{"formula": "Cd3In2Se6 (cadmium indium selenide)", "sg": "#146", "xc": "r2SCAN+rVV10", "bulk modulus [GPa]": 34}
{"formula": "spinel CdRh2O4", "xc": "r2SCAN meta-GGA", "bulk modulus [GPa]": 189}
{"formula": "Mg8ZnN6", "sg": "P63/mcm", "xc": "r2SCAN meta-GGA", "bulk modulus [GPa]": 121}
{"formula": "SrCa3O4 (strontium calcium oxide)", "sg": "#12", "xc": "r2SCAN meta-GGA", "bulk modulus [GPa]": 109}